Relaxed structures from a DFT study of interstitial H in amorphous SnO2

They can include metastable forms and reference structures, such as a clean host or a free molecule. Learned potentials proposed many of the starting structures, and made any amorphous part.

A periodic cell (HO104Sn52, charge +1), relaxed in r2SCAN:
157
Lattice="12.6305 0 0 0 12.6305 0 0 0 12.6305" pbc="T T T"
O 1.166 1.304 0.146
Sn 12.058 4.587 0.113
Sn 8.599 5.891 0.123
Sn 4.38 6.477 0.14
O 3.815 1.087 0.28
Sn 2.715 2.876 0.304
O 9.768 7.721 0.283
O 0.555 11.193 0.377
O 6.163 11.763 0.417
Sn 8.999 11.993 0.833
Sn 5.759 1.024 0.91
O 6.759 5.417 0.927
Sn 1.076 7.735 0.859
O 1.145 4.016 1.007
O 3.676 4.771 1.1
O 5.812 3.014 1.233
O 12.231 6.353 1.163
O 2.302 9.321 1.274
O 5.053 9.64 1.354
O 11.371 3.589 1.742
O 8.054 10.486 1.7
O 9.613 5.694 1.802
O 7.745 0.645 1.958
O 4.745 7.056 1.985
O 12.279 8.847 2.02
O 2.393 11.867 2.025
Sn 10.746 7.43 2.074
O 2.651 2.348 2.301
O 2.189 7.042 2.336
O 10.367 11.734 2.31
Sn 0.988 10.413 2.414
Sn 6.082 10.981 2.425
O 8.45 3.482 2.527
O 5.016 0.158 2.685
Sn 6.64 4.319 2.65
Sn 3.728 8.677 2.721
Sn 0.635 3.089 2.753
O 9.191 8.446 2.89
Sn 3.25 5.546 2.992
O 0.422 1.17 3.135
Sn 3.053 0.668 3.243
Sn 10.272 4.367 3.269
O 10.224 1.803 3.494
Sn 9.229 10.393 3.487
Sn 8.284 1.774 3.621
Sn 11.38 0.262 3.817
O 5.011 4.816 3.77
O 2.031 4.232 3.863
O 7.394 5.977 3.883
O 10.588 6.472 3.948
O 2.138 9.375 3.856
O 4.997 9.939 3.885
O 6.451 2.454 4.027
O 12.587 11.197 3.98
O 7.373 11.001 4.062
H 4.26 2.822 4.194
O 12.122 4.013 4.154
O 3.933 7.234 4.376
O 3.91 2.071 4.711
Sn 8.856 7.347 4.661
O 1.328 6.576 4.779
Sn 5.727 6.53 4.853
O 9.928 11.743 4.878
O 2.451 12.354 4.89
O 9.339 4.093 4.967
O 6.917 8.158 5.233
O 9.362 9.286 5.219
Sn 0.821 4.842 5.504
O 8.063 1.155 5.579
Sn 1.745 8.314 5.558
Sn 6.366 10.104 5.559
O 5.501 12.124 5.566
O 12.039 0.613 5.724
Sn 6.012 1.429 5.854
Sn 0.607 11.657 5.977
O 1.224 2.802 6.102
O 1.981 10.271 6.344
Sn 3.685 11.561 6.295
O 2.756 4.814 6.537
O 8.964 6.434 6.467
O 0.013 8.234 6.451
Sn 3.217 2.821 6.618
O 5.305 3.128 6.688
Sn 10.063 4.57 6.744
O 5.546 5.865 6.705
Sn 9.711 10.698 6.682
O 4.796 9.851 6.762
O 12.031 4.863 6.879
O 3.845 0.893 7.05
O 10.571 2.542 7.034
O 11.721 10.739 6.955
O 2.972 7.891 7.1
O 7.649 10.583 7.155
Sn 12.499 1.88 7.271
Sn 8.829 1.642 7.449
O 8.227 3.638 7.398
O 1.169 0.274 7.581
Sn 3.719 6.159 7.713
O 10.02 8.851 7.711
O 6.853 1.202 7.804
O 9.675 12.438 7.915
Sn 6.423 4.327 8.011
Sn 12.015 9.012 8.1
Sn 8.856 7.248 8.322
O 3.325 11.271 8.276
O 2.578 2.563 8.563
O 10.033 5.523 8.636
Sn 3.817 9.325 8.58
O 4.526 4.616 8.757
Sn 2.818 0.465 8.895
O 4.699 7.499 8.921
O 7.283 5.916 8.953
O 7.368 8.428 9.005
O 12.485 7.306 9.134
O 12.285 2.2 9.179
O 2.363 5.806 9.342
Sn 7.246 10.423 9.258
O 9.244 1.772 9.627
O 2.207 8.942 9.625
O 12.085 10.238 9.612
Sn 6.277 1.24 9.772
O 6.534 3.248 9.776
O 5.314 10.153 9.76
O 9.239 10.403 9.826
Sn 2.98 3.966 9.919
O 7.512 12.306 9.919
O 4.431 0.797 9.964
Sn 9.689 12.368 10.008
Sn 11.161 6.156 10.129
O 9.906 7.72 10.11
Sn 6.198 7.157 10.198
Sn 1.459 7.317 10.403
O 1.708 0.134 10.533
Sn 0.254 1.524 10.932
O 11.539 12.492 10.867
O 1.597 3.202 11.13
O 0.171 5.63 11.117
O 5.407 5.568 11.27
Sn 9.487 2.617 11.408
O 7.256 9.906 11.426
O 4.111 3.387 11.482
O 7.737 7.192 11.51
Sn 9.009 8.939 11.508
Sn 12.111 10.478 11.521
O 10.29 5.159 11.697
O 5.036 8.09 11.655
O 3.498 10.924 11.728
O 6.553 1.686 11.768
O 11.423 2.783 11.759
O 0.255 8.497 11.765
Sn 6.106 3.717 11.858
O 9.246 0.652 11.991
O 8.153 3.912 12.012
Sn 5.259 10.118 11.983
O 2.452 6.888 12.139
O 10.164 10.487 12.316
Sn 2.357 12.264 12.559

A periodic cell (HO104Sn52, charge +1), relaxed in HSE06:
157
Lattice="12.6305 0 0 0 12.6305 0 0 0 12.6305" pbc="T T T"
O 1.164 1.293 0.123
Sn 12.039 4.599 0.119
Sn 8.606 5.893 0.119
Sn 4.353 6.469 0.108
O 3.806 1.094 0.281
Sn 2.701 2.87 0.292
O 9.733 7.737 0.3
O 0.568 11.175 0.364
O 6.141 11.758 0.431
Sn 5.75 1.02 0.899
O 6.795 5.415 0.927
Sn 1.075 7.741 0.869
Sn 9.003 11.994 0.855
O 1.12 3.989 0.989
O 3.658 4.765 1.078
O 5.843 3.011 1.216
O 12.22 6.372 1.151
O 2.306 9.313 1.301
O 5.061 9.623 1.353
O 8.043 10.507 1.716
O 11.361 3.616 1.751
O 9.617 5.703 1.797
O 7.749 0.658 1.947
O 4.717 7.046 1.939
O 12.289 8.848 2.025
O 2.367 11.884 2.023
Sn 10.739 7.443 2.067
O 2.625 2.333 2.291
O 2.179 7.025 2.337
O 10.351 11.727 2.328
Sn 1.003 10.407 2.43
Sn 6.067 10.975 2.42
O 8.447 3.499 2.572
Sn 6.653 4.336 2.625
O 5.007 0.151 2.667
Sn 0.631 3.1 2.749
Sn 3.73 8.659 2.722
O 9.218 8.471 2.91
Sn 3.27 5.543 2.962
O 0.38 1.196 3.128
Sn 3.064 0.67 3.237
Sn 10.28 4.402 3.278
O 10.202 1.779 3.496
Sn 9.208 10.402 3.503
Sn 8.275 1.774 3.616
O 5.037 4.819 3.731
Sn 11.375 0.263 3.82
O 2.035 4.255 3.841
O 7.403 5.993 3.888
O 10.572 6.492 3.933
O 2.14 9.347 3.863
O 4.996 9.931 3.871
O 6.444 2.416 4.038
O 12.6 11.212 3.977
O 12.139 4.043 4.136
O 7.351 10.997 4.063
H 4.26 2.824 4.207
O 3.964 7.207 4.334
O 3.891 2.081 4.713
Sn 8.853 7.358 4.666
O 1.34 6.584 4.832
Sn 5.738 6.518 4.853
O 9.934 11.726 4.885
O 2.466 12.353 4.873
O 9.379 4.114 4.979
O 6.901 8.157 5.234
O 9.323 9.294 5.233
Sn 0.834 4.84 5.501
O 8.084 1.181 5.586
Sn 1.74 8.324 5.58
Sn 6.358 10.1 5.559
O 5.501 12.137 5.585
O 12.043 0.611 5.722
Sn 6.04 1.426 5.856
Sn 0.594 11.653 5.982
O 1.224 2.812 6.119
O 1.981 10.289 6.321
Sn 3.678 11.574 6.294
O 8.983 6.456 6.472
O 0.029 8.271 6.487
Sn 3.221 2.812 6.621
O 2.761 4.799 6.555
O 5.308 3.1 6.703
O 5.534 5.836 6.687
Sn 9.7 10.698 6.686
Sn 10.077 4.58 6.755
O 4.789 9.872 6.752
O 12.033 4.875 6.855
O 11.706 10.746 6.965
O 3.815 0.886 7.051
O 10.581 2.55 7.062
O 3.003 7.888 7.083
O 7.641 10.571 7.163
Sn 12.505 1.873 7.267
O 8.237 3.645 7.409
Sn 8.841 1.652 7.453
O 1.165 0.271 7.569
Sn 3.722 6.154 7.716
O 10.015 8.862 7.723
O 6.874 1.213 7.806
O 9.657 12.436 7.917
Sn 6.424 4.318 8.011
Sn 11.996 9.024 8.119
Sn 8.859 7.251 8.326
O 3.315 11.26 8.268
O 2.6 2.557 8.564
O 10.048 5.55 8.636
Sn 3.832 9.32 8.572
O 4.533 4.62 8.758
Sn 2.815 0.454 8.889
O 7.276 5.921 8.931
O 4.723 7.497 8.9
O 7.383 8.424 9.023
O 12.312 2.18 9.17
O 12.478 7.324 9.156
Sn 7.244 10.415 9.262
O 2.383 5.805 9.362
O 9.249 1.756 9.642
O 2.243 8.907 9.62
O 12.105 10.224 9.636
Sn 6.276 1.231 9.76
O 6.527 3.235 9.769
O 5.318 10.143 9.754
O 9.225 10.409 9.844
O 4.44 0.785 9.927
Sn 2.987 3.957 9.913
O 7.505 12.3 9.904
Sn 9.681 12.362 10.003
Sn 11.156 6.175 10.141
O 9.905 7.731 10.117
Sn 6.204 7.147 10.193
Sn 1.454 7.317 10.406
O 1.713 0.145 10.525
Sn 0.252 1.523 10.927
O 11.524 12.492 10.862
O 1.61 3.189 11.12
O 0.156 5.63 11.119
O 5.43 5.562 11.286
Sn 9.48 2.578 11.424
O 7.245 9.895 11.429
O 4.11 3.397 11.481
O 7.746 7.177 11.495
Sn 8.996 8.937 11.509
Sn 12.098 10.475 11.534
O 5.039 8.077 11.64
O 10.291 5.195 11.71
O 6.536 1.675 11.756
O 11.407 2.793 11.751
Sn 6.111 3.702 11.843
O 0.269 8.502 11.777
O 3.514 10.935 11.756
O 9.237 0.628 12.001
O 8.165 3.895 11.994
Sn 5.255 10.101 11.989
O 2.442 6.9 12.138
O 10.159 10.477 12.318
Sn 2.351 12.262 12.558

A periodic cell (HO104Sn52, charge -1), relaxed in r2SCAN:
157
Lattice="12.6305 0 0 0 12.6305 0 0 0 12.6305" pbc="T T T"
O 1.163 1.327 0.147
Sn 12.037 4.601 0.135
Sn 8.586 5.914 0.143
Sn 4.425 6.461 0.156
O 3.837 1.128 0.265
Sn 2.722 2.908 0.304
O 9.754 7.749 0.298
O 0.575 11.207 0.392
O 6.178 11.778 0.396
Sn 8.999 11.981 0.82
Sn 5.793 1.053 0.855
Sn 1.089 7.747 0.879
O 1.135 4.024 1.001
O 6.776 5.523 0.988
O 5.877 3.054 1.129
O 3.682 4.765 1.119
O 12.236 6.371 1.171
O 2.316 9.337 1.293
O 5.063 9.65 1.349
O 8.047 10.488 1.696
O 11.365 3.598 1.754
O 9.65 5.716 1.795
O 7.769 0.68 1.904
O 4.719 7.078 1.989
O 12.293 8.865 2.022
Sn 10.756 7.455 2.077
O 2.429 11.918 2.066
O 2.605 2.314 2.287
O 10.345 11.732 2.314
O 2.163 7.036 2.366
Sn 1.011 10.452 2.427
Sn 6.082 10.995 2.412
O 8.476 3.547 2.505
Sn 6.624 4.341 2.643
O 5.083 0.183 2.655
Sn 0.633 3.067 2.748
Sn 3.722 8.692 2.74
O 9.195 8.455 2.894
Sn 3.24 5.546 3.018
O 0.351 1.155 3.088
Sn 3.157 0.715 3.324
Sn 10.278 4.399 3.29
O 10.219 1.816 3.494
Sn 9.219 10.394 3.495
Sn 8.285 1.821 3.558
Sn 11.354 0.26 3.819
O 5.027 4.917 3.766
O 6.461 2.545 3.905
O 2.027 4.211 3.864
O 7.405 6.034 3.881
O 10.605 6.49 3.948
O 2.11 9.378 3.867
O 4.983 9.969 3.873
O 12.542 11.169 3.963
O 12.126 4.018 4.15
O 7.367 11.004 4.055
O 3.917 7.314 4.373
Sn 8.862 7.343 4.675
O 3.988 1.888 4.769
O 1.36 6.539 4.816
Sn 5.72 6.582 4.859
O 9.896 11.756 4.887
O 2.413 12.255 4.871
O 9.349 4.113 4.996
O 6.933 8.206 5.222
O 9.402 9.282 5.215
O 7.991 1.206 5.49
Sn 0.829 4.797 5.523
Sn 1.73 8.297 5.565
Sn 6.34 10.132 5.564
O 5.48 12.1 5.579
O 12.053 0.566 5.699
Sn 5.906 1.478 5.682
Sn 0.607 11.623 5.947
O 1.198 2.719 6.034
H 7.056 4.681 6.193
Sn 3.656 11.531 6.319
O 12.602 8.21 6.426
O 1.949 10.228 6.377
Sn 3.19 2.724 6.514
O 9.03 6.447 6.48
O 2.682 4.744 6.585
O 5.202 3.038 6.74
O 5.327 6.13 6.701
Sn 9.71 10.683 6.681
Sn 10.084 4.506 6.8
O 4.772 9.821 6.772
O 10.621 2.438 6.918
O 12.05 4.806 6.912
O 11.718 10.719 6.945
O 3.752 0.792 7.108
O 2.84 7.902 7.203
O 7.646 10.577 7.151
Sn 12.51 1.825 7.268
Sn 8.836 1.594 7.376
O 1.114 0.206 7.609
O 6.853 1.173 7.704
O 8.469 3.547 7.683
Sn 3.626 6.152 7.73
O 10.017 8.859 7.727
Sn 6.481 4.38 7.814
O 9.679 12.413 7.897
Sn 12.018 9.001 8.09
Sn 8.863 7.245 8.328
O 3.279 11.215 8.315
O 2.534 2.528 8.511
Sn 3.794 9.301 8.616
O 4.558 4.649 8.73
O 10.083 5.57 8.655
Sn 2.794 0.433 8.906
O 7.292 5.937 8.923
O 4.636 7.488 8.99
O 7.371 8.443 9.006
O 12.515 7.318 9.15
O 12.271 2.186 9.175
Sn 7.244 10.432 9.254
O 2.333 5.768 9.369
Sn 6.267 1.254 9.642
O 9.295 1.732 9.63
O 12.096 10.227 9.611
O 6.521 3.262 9.666
Sn 3.014 3.912 9.847
O 2.238 8.954 9.755
O 5.315 10.156 9.775
O 9.241 10.414 9.83
O 4.426 0.824 9.945
O 7.506 12.318 9.874
Sn 9.701 12.368 10.004
O 9.934 7.763 10.115
Sn 11.174 6.195 10.162
Sn 6.199 7.145 10.174
Sn 1.481 7.298 10.436
O 1.705 0.13 10.559
Sn 0.26 1.544 10.932
O 11.556 12.485 10.872
O 1.621 3.195 11.103
O 0.175 5.644 11.147
O 5.455 5.565 11.285
Sn 9.469 2.608 11.389
O 7.272 9.93 11.433
O 4.109 3.41 11.458
O 7.759 7.193 11.478
Sn 9.014 8.95 11.505
Sn 12.139 10.487 11.52
O 6.575 1.668 11.673
Sn 6.116 3.678 11.714
O 10.29 5.2 11.72
O 5.077 8.083 11.676
O 11.408 2.803 11.755
O 0.255 8.5 11.788
O 3.514 10.963 11.762
O 9.258 0.642 11.991
O 8.146 3.936 11.98
Sn 5.265 10.12 11.979
O 2.479 6.891 12.173
O 10.182 10.491 12.316
Sn 2.373 12.3 12.603

A periodic cell (HO104Sn52, charge -1), relaxed in HSE06:
157
Lattice="12.6305 0 0 0 12.6305 0 0 0 12.6305" pbc="T T T"
O 1.161 1.317 0.123
Sn 12.02 4.613 0.14
Sn 8.591 5.913 0.148
Sn 4.384 6.458 0.114
O 3.826 1.134 0.262
Sn 2.709 2.901 0.289
O 9.721 7.763 0.318
O 0.585 11.19 0.382
O 6.155 11.774 0.406
Sn 5.779 1.046 0.845
Sn 9.005 11.982 0.844
Sn 1.083 7.751 0.886
O 1.113 3.998 0.983
O 6.817 5.506 1.004
O 5.897 3.044 1.118
O 3.661 4.759 1.085
O 12.223 6.389 1.156
O 2.318 9.327 1.315
O 5.072 9.634 1.344
O 8.036 10.508 1.711
O 11.361 3.624 1.765
O 9.658 5.724 1.795
O 7.772 0.687 1.9
O 4.684 7.07 1.933
O 12.299 8.865 2.025
Sn 10.749 7.466 2.074
O 2.406 11.93 2.062
O 2.589 2.304 2.279
O 10.332 11.724 2.333
O 2.146 7.014 2.36
Sn 1.024 10.443 2.439
Sn 6.068 10.992 2.404
O 8.488 3.557 2.545
O 5.068 0.177 2.637
Sn 6.642 4.333 2.633
Sn 0.634 3.081 2.744
Sn 3.724 8.679 2.736
O 9.221 8.48 2.916
Sn 3.261 5.544 2.976
O 0.322 1.184 3.08
Sn 3.157 0.717 3.319
Sn 10.29 4.431 3.301
O 10.204 1.788 3.498
Sn 9.198 10.404 3.512
Sn 8.283 1.818 3.553
O 5.05 4.929 3.717
Sn 11.357 0.258 3.82
O 2.036 4.239 3.841
O 6.462 2.533 3.893
O 7.416 6.04 3.905
O 10.589 6.511 3.939
O 2.109 9.35 3.87
O 4.978 9.968 3.856
O 12.557 11.182 3.957
O 12.148 4.047 4.135
O 7.347 11.005 4.053
O 3.94 7.292 4.32
Sn 8.857 7.354 4.684
O 3.984 1.879 4.773
Sn 5.725 6.582 4.844
O 1.361 6.55 4.867
O 9.902 11.742 4.894
O 2.422 12.253 4.858
O 9.393 4.131 5.011
O 6.914 8.217 5.207
O 9.364 9.291 5.231
O 7.988 1.238 5.493
Sn 0.846 4.796 5.521
Sn 1.718 8.307 5.585
Sn 6.334 10.137 5.561
O 5.479 12.115 5.59
O 12.066 0.564 5.689
Sn 5.909 1.486 5.669
O 1.206 2.725 6.047
Sn 0.6 11.621 5.952
H 7.055 4.641 6.238
Sn 3.651 11.54 6.313
O 1.948 10.243 6.354
Sn 3.195 2.716 6.522
O 9.034 6.467 6.487
O 12.613 8.244 6.466
O 2.684 4.731 6.602
O 5.198 3.013 6.746
O 5.314 6.108 6.664
Sn 9.7 10.685 6.686
Sn 10.101 4.506 6.814
O 4.768 9.843 6.758
O 10.634 2.426 6.931
O 12.057 4.798 6.894
O 11.704 10.728 6.953
O 3.722 0.783 7.104
O 2.874 7.903 7.18
O 7.638 10.567 7.159
Sn 12.518 1.82 7.26
Sn 8.843 1.603 7.375
O 1.111 0.205 7.599
O 6.873 1.199 7.712
O 8.51 3.55 7.71
Sn 3.641 6.151 7.721
O 10.01 8.873 7.743
Sn 6.49 4.36 7.841
O 9.657 12.412 7.9
Sn 11.996 9.019 8.111
Sn 8.864 7.249 8.332
O 3.271 11.203 8.303
O 2.563 2.523 8.515
Sn 3.808 9.297 8.604
O 4.567 4.655 8.728
O 10.103 5.603 8.653
Sn 2.795 0.421 8.901
O 7.29 5.943 8.918
O 4.671 7.491 8.959
O 7.388 8.44 9.027
O 12.301 2.171 9.164
O 12.501 7.339 9.172
Sn 7.243 10.425 9.26
O 2.359 5.774 9.381
Sn 6.272 1.245 9.636
O 12.115 10.217 9.636
O 9.3 1.716 9.653
O 6.516 3.25 9.67
O 2.27 8.919 9.743
Sn 3.021 3.912 9.84
O 5.319 10.149 9.769
O 4.441 0.798 9.91
O 9.228 10.422 9.852
O 7.5 12.31 9.864
Sn 9.693 12.364 10.002
O 9.925 7.772 10.129
Sn 11.164 6.215 10.177
Sn 6.206 7.139 10.174
Sn 1.471 7.299 10.432
O 1.71 0.141 10.55
Sn 0.261 1.544 10.923
O 11.541 12.485 10.869
O 1.635 3.186 11.093
O 0.158 5.645 11.146
O 5.477 5.561 11.305
Sn 9.466 2.572 11.41
O 4.112 3.415 11.448
O 7.258 9.917 11.437
O 7.759 7.183 11.481
Sn 8.997 8.947 11.514
Sn 12.122 10.486 11.536
O 6.556 1.659 11.666
Sn 6.12 3.666 11.715
O 10.289 5.231 11.734
O 5.067 8.074 11.654
O 11.395 2.811 11.751
O 0.267 8.508 11.797
O 3.523 10.969 11.789
O 9.25 0.622 12.007
O 8.159 3.914 11.967
Sn 5.259 10.107 11.981
O 2.459 6.901 12.165
O 10.176 10.482 12.321
Sn 2.365 12.298 12.601

A periodic cell (HO104Sn52, charge +1), relaxed in r2SCAN:
157
Lattice="12.6305 0 0 0 12.6305 0 0 0 12.6305" pbc="T T T"
O 1.196 1.331 0.129
Sn 12.071 4.598 0.116
Sn 8.635 5.929 0.087
Sn 4.406 6.493 0.112
O 3.859 1.117 0.301
Sn 2.735 2.886 0.296
O 9.795 7.748 0.263
O 0.575 11.227 0.413
O 6.179 11.783 0.416
Sn 9.008 12.007 0.836
Sn 5.806 1.062 0.91
O 6.79 5.58 0.895
Sn 1.085 7.776 0.884
O 1.158 4.009 0.998
O 5.864 3.093 1.131
O 3.686 4.772 1.055
O 12.245 6.374 1.153
O 2.305 9.362 1.325
O 5.066 9.628 1.344
O 11.371 3.587 1.726
O 8.059 10.509 1.704
O 9.636 5.715 1.776
O 7.746 0.701 1.951
O 4.695 7.068 1.968
O 12.287 8.88 2.035
Sn 10.763 7.452 2.068
O 2.438 11.917 2.09
O 2.626 2.301 2.319
O 10.34 11.758 2.339
O 2.152 7.056 2.385
Sn 6.087 10.96 2.418
O 8.471 3.537 2.522
Sn 6.676 4.465 2.549
Sn 0.997 10.474 2.471
O 5.119 0.178 2.702
Sn 0.643 3.048 2.729
Sn 3.7 8.68 2.754
Sn 3.265 5.549 2.937
O 9.203 8.456 2.888
O 0.296 1.151 3.05
Sn 3.199 0.7 3.331
Sn 10.288 4.378 3.257
Sn 9.219 10.4 3.502
Sn 8.207 1.84 3.602
O 10.144 1.838 3.591
O 5.04 4.931 3.698
Sn 11.32 0.295 3.848
O 6.398 2.756 3.765
O 2.051 4.244 3.81
O 7.417 6.026 3.867
O 10.611 6.474 3.932
O 2.108 9.382 3.907
O 4.978 9.915 3.873
H 5.446 2.542 4.006
O 12.537 11.218 4.021
O 12.14 4 4.132
O 7.35 10.943 4.072
O 3.914 7.266 4.401
O 4.201 1.905 4.747
Sn 8.883 7.338 4.659
Sn 5.719 6.546 4.837
O 1.235 6.56 4.826
O 9.857 11.782 4.911
O 2.428 12.327 4.905
O 9.353 4.142 4.969
O 9.387 9.281 5.218
O 6.933 8.135 5.273
O 7.793 1.263 5.521
Sn 0.885 4.77 5.465
Sn 1.669 8.3 5.585
Sn 6.33 10.043 5.575
O 5.441 11.95 5.588
O 12.016 0.686 5.734
O 1.341 2.704 5.922
Sn 0.562 11.725 6.007
Sn 5.808 1.208 6.107
Sn 3.6 11.432 6.292
O 1.868 10.256 6.388
Sn 3.284 2.785 6.49
O 2.779 4.781 6.514
O 9.01 6.416 6.464
O 12.554 8.217 6.46
O 5.348 3.078 6.734
O 5.535 5.846 6.68
Sn 9.685 10.692 6.688
Sn 10.063 4.496 6.766
O 4.729 9.734 6.759
O 12.132 4.396 6.902
O 10.481 2.466 7.008
O 11.69 10.773 6.981
O 3.909 0.817 7.068
Sn 12.513 2.062 7.211
O 2.864 7.863 7.156
O 7.617 10.57 7.158
Sn 8.759 1.609 7.434
O 8.206 3.61 7.414
O 1.172 0.348 7.559
Sn 3.706 6.153 7.694
O 10.005 8.864 7.72
O 6.843 1.048 7.87
O 9.597 12.419 7.915
Sn 6.413 4.335 7.997
Sn 11.999 9.037 8.114
Sn 8.874 7.238 8.307
O 3.293 11.241 8.284
O 2.612 2.559 8.466
O 10.116 5.52 8.588
Sn 3.817 9.303 8.616
O 4.541 4.644 8.76
Sn 2.792 0.457 8.882
O 7.315 5.902 8.942
O 4.717 7.487 8.894
O 7.378 8.422 8.979
O 12.295 2.231 9.145
O 12.514 7.32 9.134
O 2.364 5.798 9.336
Sn 7.257 10.412 9.262
O 9.228 1.767 9.629
O 12.107 10.246 9.634
O 6.52 3.202 9.737
O 2.252 8.95 9.72
Sn 6.261 1.185 9.822
O 5.32 10.166 9.761
O 9.26 10.399 9.824
Sn 2.976 3.937 9.861
O 4.403 0.79 9.964
O 7.52 12.274 9.987
Sn 9.692 12.375 10.017
Sn 11.195 6.161 10.121
O 9.93 7.709 10.084
Sn 6.218 7.16 10.175
Sn 1.476 7.309 10.423
O 1.707 0.133 10.536
Sn 0.265 1.541 10.902
O 11.548 12.509 10.858
O 1.604 3.2 11.095
O 0.196 5.64 11.123
O 5.431 5.573 11.246
Sn 9.489 2.633 11.402
O 4.109 3.38 11.433
O 7.269 9.898 11.42
O 7.775 7.212 11.46
Sn 9.04 8.959 11.484
Sn 12.144 10.506 11.543
O 5.055 8.098 11.628
O 11.432 2.798 11.738
O 10.31 5.167 11.676
O 6.598 1.678 11.759
Sn 6.104 3.707 11.768
O 0.267 8.521 11.784
O 3.513 10.955 11.76
O 9.269 0.672 12.007
O 8.148 3.949 11.977
Sn 5.273 10.131 11.986
O 2.466 6.917 12.167
O 10.179 10.516 12.316
Sn 2.381 12.291 12.611

A periodic cell (HO104Sn52, charge +1), relaxed in HSE06:
157
Lattice="12.6305 0 0 0 12.6305 0 0 0 12.6305" pbc="T T T"
O 1.196 1.322 0.105
Sn 12.054 4.611 0.121
Sn 8.641 5.93 0.087
Sn 4.376 6.487 0.082
O 3.849 1.126 0.305
Sn 2.722 2.879 0.284
O 9.765 7.764 0.276
O 0.587 11.212 0.402
O 6.155 11.779 0.429
Sn 5.797 1.059 0.899
O 6.831 5.577 0.911
Sn 1.085 7.782 0.893
Sn 9.014 12.006 0.857
O 1.135 3.983 0.979
O 3.667 4.766 1.033
O 5.891 3.09 1.109
O 12.237 6.393 1.14
O 5.077 9.615 1.343
O 2.31 9.354 1.353
O 11.365 3.613 1.733
O 8.048 10.531 1.719
O 9.65 5.725 1.769
O 7.748 0.713 1.942
O 4.669 7.062 1.923
O 12.297 8.882 2.04
Sn 10.759 7.465 2.06
O 2.417 11.931 2.091
O 2.605 2.286 2.317
O 2.145 7.038 2.383
Sn 6.073 10.957 2.413
O 10.323 11.753 2.36
Sn 6.696 4.465 2.54
Sn 1.014 10.467 2.489
O 8.486 3.552 2.561
O 5.109 0.174 2.686
Sn 0.64 3.057 2.722
Sn 3.704 8.663 2.757
Sn 3.283 5.547 2.909
O 9.228 8.479 2.906
O 0.253 1.178 3.038
Sn 3.208 0.702 3.329
Sn 10.3 4.412 3.265
Sn 9.198 10.406 3.518
Sn 8.199 1.84 3.593
O 10.123 1.81 3.616
O 6.397 2.754 3.731
O 5.063 4.945 3.66
O 2.061 4.263 3.79
Sn 11.318 0.293 3.854
O 7.428 6.032 3.883
O 10.598 6.496 3.918
O 2.106 9.351 3.914
O 4.972 9.913 3.859
H 5.459 2.542 4
O 12.557 11.237 4.02
O 12.162 4.028 4.112
O 7.329 10.935 4.071
O 3.942 7.246 4.362
Sn 8.881 7.345 4.664
O 4.214 1.902 4.756
Sn 5.728 6.533 4.836
O 1.231 6.563 4.884
O 9.865 11.761 4.92
O 2.447 12.332 4.896
O 9.403 4.167 4.984
O 9.35 9.284 5.232
O 6.913 8.136 5.265
O 7.775 1.29 5.517
Sn 0.905 4.76 5.458
Sn 1.665 8.305 5.606
Sn 6.321 10.039 5.574
O 5.441 11.949 5.603
O 12.024 0.689 5.732
O 1.356 2.708 5.931
Sn 0.554 11.725 6.016
Sn 5.803 1.204 6.115
Sn 3.597 11.443 6.292
O 1.871 10.275 6.364
Sn 3.292 2.779 6.498
O 2.784 4.767 6.532
O 9.027 6.437 6.471
O 12.57 8.257 6.496
O 5.347 3.067 6.748
O 5.524 5.826 6.666
Sn 9.676 10.688 6.693
Sn 10.074 4.494 6.783
O 4.725 9.751 6.755
O 12.137 4.366 6.877
O 10.476 2.464 7.036
O 11.678 10.784 6.994
O 3.908 0.814 7.065
O 2.898 7.859 7.133
Sn 12.515 2.07 7.2
O 7.61 10.553 7.165
Sn 8.753 1.612 7.428
O 8.208 3.612 7.421
O 1.184 0.355 7.541
Sn 3.71 6.149 7.699
O 10.003 8.875 7.734
O 6.848 1.06 7.867
O 9.572 12.416 7.912
Sn 6.412 4.33 8
Sn 11.982 9.053 8.136
Sn 8.876 7.241 8.309
O 3.287 11.235 8.276
O 2.641 2.552 8.469
O 10.132 5.539 8.586
Sn 3.83 9.299 8.607
O 4.547 4.652 8.767
Sn 2.79 0.449 8.877
O 7.308 5.907 8.924
O 4.736 7.485 8.881
O 7.391 8.417 8.998
O 12.328 2.216 9.129
O 12.502 7.339 9.157
Sn 7.253 10.404 9.266
O 2.377 5.796 9.352
O 9.226 1.75 9.643
O 6.511 3.19 9.732
O 2.276 8.915 9.7
O 12.119 10.234 9.66
Sn 6.259 1.177 9.813
O 5.322 10.155 9.757
O 9.245 10.405 9.842
O 4.412 0.774 9.932
Sn 2.981 3.931 9.856
O 7.511 12.268 9.966
Sn 9.682 12.37 10.008
Sn 11.187 6.176 10.132
O 9.922 7.713 10.088
Sn 6.223 7.151 10.174
Sn 1.469 7.311 10.425
O 1.707 0.147 10.524
Sn 0.262 1.542 10.892
O 11.53 12.512 10.851
O 1.614 3.189 11.084
O 0.18 5.641 11.123
O 5.457 5.568 11.269
Sn 9.481 2.594 11.415
O 4.107 3.388 11.43
O 7.257 9.888 11.423
O 7.78 7.199 11.452
Sn 9.024 8.956 11.486
O 5.056 8.086 11.617
Sn 12.13 10.505 11.559
O 6.581 1.665 11.746
O 11.415 2.807 11.726
O 10.312 5.201 11.688
Sn 6.109 3.691 11.757
O 0.283 8.53 11.796
O 3.526 10.966 11.788
O 9.256 0.649 12.018
O 8.162 3.931 11.957
Sn 5.268 10.116 11.993
O 2.455 6.928 12.163
O 10.175 10.508 12.319
Sn 2.374 12.29 12.614
